DFT results

Zn$_4$Pt$_2$Ba (#136); DFT (r2SCAN); Im ε$_{inter}$ at ħω = 0.5 eV 32; Im ε$_{inter}$ at ħω = 0.75 eV 28; Im ε$_{inter}$ at ħω = 1 eV 25; Im ε$_{inter}$ at ħω = 1.25 eV 22; Im ε$_{inter}$ at ħω = 1.5 eV 20; Im ε$_{inter}$ at ħω = 2 eV 24
Zr$_4$YbS$_8$ (#166); DFT (r2SCAN); Im ε$_{inter}$ at ħω = 3 eV 6.6; Im ε$_{inter}$ at ħω = 5 eV 5.3
Zr5Rh4Zn (P4/mmm); DFT (r2SCAN); Im ε$_{inter}$ at ħω = 0.5 eV 70; Im ε$_{inter}$ at ħω = 0.75 eV 40; Im ε$_{inter}$ at ħω = 1 eV 33; Im ε$_{inter}$ at ħω = 1.25 eV 28; Im ε$_{inter}$ at ħω = 1.5 eV 23; Im ε$_{inter}$ at ħω = 2 eV 15
SnRuCe (#12); DFT (r2SCAN); Im ε$_{inter}$ at ħω = 0.5 eV 38; Im ε$_{inter}$ at ħω = 0.75 eV 30; Im ε$_{inter}$ at ħω = 1 eV 27; Im ε$_{inter}$ at ħω = 1.25 eV 26; Im ε$_{inter}$ at ħω = 1.5 eV 25; Im ε$_{inter}$ at ħω = 2 eV 20
BiPd$_8$Te$_2$ (#12); DFT (r2SCAN); Im ε$_{inter}$ at ħω = 3 eV 12; Im ε$_{inter}$ at ħω = 5 eV 6.0
Zr$_2$ScYN$_4$ (#74); DFT (r2SCAN); Im ε$_{inter}$ at ħω = 3 eV 2.2; Im ε$_{inter}$ at ħω = 5 eV 5.1
Ce$_2$Sb (#139); r2SCAN+rVV10; Im ε$_{inter}$ at ħω = 3 eV 12; Im ε$_{inter}$ at ħω = 5 eV 8.7
Zr$_3$SrN$_4$ (#166); DFT (r2SCAN); Im ε$_{inter}$ at ħω = 0.5 eV 6.6; Im ε$_{inter}$ at ħω = 0.75 eV 9.4; Im ε$_{inter}$ at ħω = 1 eV 30; Im ε$_{inter}$ at ħω = 1.25 eV 12; Im ε$_{inter}$ at ħω = 1.5 eV 5.7; Im ε$_{inter}$ at ħω = 2 eV 1.2
Ti$_2$Zr$_2$N$_3$ (#12); DFT (r2SCAN); Im ε$_{inter}$ at ħω = 0.5 eV 68; Im ε$_{inter}$ at ħω = 0.75 eV 41; Im ε$_{inter}$ at ħω = 1 eV 29; Im ε$_{inter}$ at ħω = 1.25 eV 23; Im ε$_{inter}$ at ħω = 1.5 eV 19; Im ε$_{inter}$ at ħω = 2 eV 19
Y$_8$NSe$_4$S$_3$ (#166); DFT (r2SCAN); Im ε$_{inter}$ at ħω = 3 eV 2.8; Im ε$_{inter}$ at ħω = 5 eV 6.1
LaCa$_4$S$_5$ (#139); DFT (r2SCAN); Im ε$_{inter}$ at ħω = 0.5 eV 0.07; Im ε$_{inter}$ at ħω = 0.75 eV 3.2; Im ε$_{inter}$ at ħω = 1 eV 5.8; Im ε$_{inter}$ at ħω = 1.25 eV 1.5; Im ε$_{inter}$ at ħω = 1.5 eV 0.86; Im ε$_{inter}$ at ħω = 2 eV 0.75
SnUTe (#129); r2SCAN+rVV10; Im ε$_{inter}$ at ħω = 3 eV 11; Im ε$_{inter}$ at ħω = 5 eV 10
CuTiSiAs (#129); DFT (r2SCAN); Im ε$_{inter}$ at ħω = 0.5 eV 28; Im ε$_{inter}$ at ħω = 0.75 eV 31; Im ε$_{inter}$ at ħω = 1 eV 28; Im ε$_{inter}$ at ħω = 1.25 eV 28; Im ε$_{inter}$ at ħω = 1.5 eV 27; Im ε$_{inter}$ at ħω = 2 eV 19
Mo$_6$W$_5$Zr (#71); DFT (r2SCAN); Im ε$_{inter}$ at ħω = 3 eV 23; Im ε$_{inter}$ at ħω = 5 eV 21
CuTi$_6$C$_4$ (#63); DFT (r2SCAN); Im ε$_{inter}$ at ħω = 0.5 eV 57; Im ε$_{inter}$ at ħω = 0.75 eV 44; Im ε$_{inter}$ at ħω = 1 eV 35; Im ε$_{inter}$ at ħω = 1.25 eV 23; Im ε$_{inter}$ at ħω = 1.5 eV 17; Im ε$_{inter}$ at ħω = 2 eV 15
Cu$_4$Mg$_2$Sr$_3$ (#12); DFT (r2SCAN); Im ε$_{inter}$ at ħω = 3 eV 3.9; Im ε$_{inter}$ at ħω = 5 eV 2.7